DFT results

Within r2SCAN+rVV10, SrCa4Se5 (space group C2/m) is found to have a n(Se 4p) per atom summed over filled states of 5.4 and a normalized first moment of the occupied Se 4p projected density of states about the VBM of -1.47 eV.

Within DFT (r2SCAN), IrFe₃P₈ (space group P2/m) is found to have a n(Fe 3d) per atom summed over filled states of 7.0, an occupied Fe 3d band centre relative to E_F of -2.22 eV, a n(Ir 5d) per atom summed over filled states of 7.7, an occupied Ir 5d band centre relative to E_F of -4.50 eV, a n(P 3p) per atom summed over filled states of 3.4 and an occupied P 3p band centre relative to E_F of -4.59 eV.

Mo₂La₂O₇ (space group Pnnm) was studied in r2SCAN+U, where its n(La 5d) per atom summed over filled states equals 1.1, its normalized first moment of the occupied La 5d projected density of states about the VBM equals -3.91 eV, its n(La 4f) per atom summed over filled states equals 0.2, its normalized first moment of the occupied La 4f projected density of states about the VBM equals -2.87 eV, its n(Mo 4d) per atom summed over filled states equals 3.8 and its normalized first moment of the occupied Mo 4d projected density of states about the VBM equals -3.87 eV.

Cd₃PrP₃ (space group P6₃/mmc) was studied in DFT (r2SCAN), where its n(Pr 5d) per atom summed over filled states equals 2.1, its n(Cd 4d) per atom summed over filled states equals 10, its normalized first moment of the occupied Cd 4d projected density of states about the VBM equals -8.99 eV, its n(P 3p) per atom summed over filled states equals 4.5 and its normalized first moment of the occupied P 3p projected density of states about the VBM equals -2.68 eV.

Within DFT (r2SCAN), In₅IrSc (space group P4/mmm) is found to have a n(Sc 3d) per atom summed over filled states of 2.0, an occupied Sc 3d band centre relative to E_F of -1.91 eV, a n(Ir 5d) per atom summed over filled states of 8.2, an occupied Ir 5d band centre relative to E_F of -2.78 eV, a n(In 5s) per atom summed over filled states of 1.1 and an occupied In 5s band centre relative to E_F of -6.12 eV.

Within DFT (r2SCAN), Sn₂AuBa (space group Cmcm) is found to have a n(Ba 5p) per atom summed over filled states of 6.0, an occupied Ba 5p band centre relative to E_F of -14.41 eV, a n(Au 5d) per atom summed over filled states of 9.6, an occupied Au 5d band centre relative to E_F of -5.33 eV, a n(Sn 5s) per atom summed over filled states of 1.7 and an occupied Sn 5s band centre relative to E_F of -7.36 eV.

CrMo₂W₃ (space group Cmmm) was studied in DFT (r2SCAN), where its n(W 5d) per atom summed over filled states equals 4.8, its occupied W 5d band centre relative to E_F equals -3.08 eV, its n(Mo 4d) per atom summed over filled states equals 5.3, its occupied Mo 4d band centre relative to E_F equals -3.08 eV, its n(Cr 3d) per atom summed over filled states equals 5.2 and its occupied Cr 3d band centre relative to E_F equals -2.23 eV.

Ga₄In₉Y₁₁ (space group Cmmm) was studied in DFT (r2SCAN), where its n(Y 4d) per atom summed over filled states equals 2.1, its occupied Y 4d band centre relative to E_F equals -1.83 eV, its n(In 5s) per atom summed over filled states equals 1.1, its occupied In 5s band centre relative to E_F equals -5.76 eV, its n(In 5p) per atom summed over filled states equals 2.2 and its occupied In 5p band centre relative to E_F equals -2.23 eV.

TiCsSe₂S (space group P1̄) was studied in r2SCAN+rVV10, where its n(Cs 5p) per atom summed over filled states equals 6.0, its normalized first moment of the occupied Cs 5p projected density of states about the VBM equals -7.89 eV, its n(Ti 3d) per atom summed over filled states equals 2.7, its normalized first moment of the occupied Ti 3d projected density of states about the VBM equals -2.26 eV, its n(Se 4p) per atom summed over filled states equals 4.6 and its normalized first moment of the occupied Se 4p projected density of states about the VBM equals -1.91 eV.

Sr2Ni5Ge4 (space group Fmmm) was studied in DFT (r2SCAN), where its n(Ni 3d) per atom summed over filled states equals 8.9, its occupied Ni 3d band centre relative to E_F equals -2.05 eV, its n(Ge 4s) per atom summed over filled states equals 1.6, its occupied Ge 4s band centre relative to E_F equals -9.16 eV, its n(Ge 4p) per atom summed over filled states equals 3.2 and its occupied Ge 4p band centre relative to E_F equals -3.49 eV.

ZnNiSb₂ (space group P3̄m1) was studied in DFT (r2SCAN), where its n(Ni 3d) per atom summed over filled states equals 8.9, its occupied Ni 3d band centre relative to E_F equals -2.52 eV, its n(Zn 3d) per atom summed over filled states equals 10, its occupied Zn 3d band centre relative to E_F equals -7.96 eV, its n(Sb 5s) per atom summed over filled states equals 1.8 and its occupied Sb 5s band centre relative to E_F equals -9.82 eV.

Within DFT (r2SCAN), Co₂ZrHf (space group Fm3̄m) is found to have a n(Hf 5d) per atom summed over filled states of 3.1, an occupied Hf 5d band centre relative to E_F of -2.51 eV, a n(Zr 4d) per atom summed over filled states of 3.2, an occupied Zr 4d band centre relative to E_F of -2.53 eV, a n(Co 3d) per atom summed over filled states of 7.7 and an occupied Co 3d band centre relative to E_F of -2.49 eV.

Within DFT (r2SCAN), Ga₅CuRu₄ (space group P4/mmm) is found to have a n(Ga 4p) per atom summed over filled states of 2.1 and an occupied Ga 4p band centre relative to E_F of -4.16 eV.

Ca2MgFeSi4O12 (space group C2) was studied in r2SCAN+U, where its n(Fe 3d) per atom summed over filled states equals 6.2, its normalized first moment of the occupied Fe 3d projected density of states about the VBM equals -3.26 eV, its n(Si 3p) per atom summed over filled states equals 0.9, its normalized first moment of the occupied Si 3p projected density of states about the VBM equals -6.72 eV, its n(O 2p) per atom summed over filled states equals 5.2 and its normalized first moment of the occupied O 2p projected density of states about the VBM equals -4.93 eV.

C₁₂H₁₈N₂O₃S (space group P1̄) was studied in r2SCAN+rVV10, where its n(C 2p) per atom summed over filled states equals 2.9, its normalized first moment of the occupied C 2p projected density of states about the VBM equals -4.23 eV, its n(H 1s) per atom summed over filled states equals 0.7, its normalized first moment of the occupied H 1s projected density of states about the VBM equals -4.98 eV, its n(O 2p) per atom summed over filled states equals 4.8 and its normalized first moment of the occupied O 2p projected density of states about the VBM equals -2.98 eV.

LaPb₂KBr₈ (space group P2/m) was studied in r2SCAN+rVV10, where its n(K 3p) per atom summed over filled states equals 6.0, its normalized first moment of the occupied K 3p projected density of states about the VBM equals -11.94 eV, its n(Pb 6s) per atom summed over filled states equals 2.0, its normalized first moment of the occupied Pb 6s projected density of states about the VBM equals -6.32 eV, its n(Pb 6p) per atom summed over filled states equals 1.3 and its n(La 5d) per atom summed over filled states equals 1.6.